PET-OMat-S+D3(BJ) (machine-learned potential) predicts that a substitutional P impurity at the S site (site 1 of 2) in In8TeS2Se5 in P3m1, #156 (1 in 6) has a substitution energy E_sub of 1.6 eV. DFT (PBEsol) gives a substitutional Tl impurity at the Cd site (site 5 of 5) in Cd5ZnSe5Te in Pmm2, #25 (1 in 10) (remark: doubtful) a substitution energy E_sub of 1.1 eV. HSE06 hybrid DFT gives a substitutional Ge impurity at the Cu site in Ba2CuO3 in Immm, #71 (1 in 5) (remark: doubtful: it includes the strain energy of another functional's geometry) a substitution energy E_sub of -2.0 eV. PET-OMat-S (machine-learned potential) gives Na substituting for Ba in Ba3GeO5 in P-43m (1 in 12) a substitution energy E_sub of 3.2 eV.